Simulation summary

Q: What does DFT (r2SCAN) give for Ti$_{8}$ON$_{4}$ (P$\bar{4}$m2)?
A: The resistivity at 300 K is 86.0 μΩ cm.

Task: estimate the DFT (r2SCAN) result for AgPd$_{5}$P (P4/mmm).
Answer: resistivity at 300 K 9.7 μΩ cm

Task: estimate the PBEsol + spin-orbit coupling result for GaRhTh (P$\bar{6}$2m).
Answer: resistivity at 300 K 45.0 μΩ cm

Task: estimate the DFT (r2SCAN) result for ZnPd$_{2}$ (Pnma).
Answer: resistivity at 300 K 6.0 μΩ cm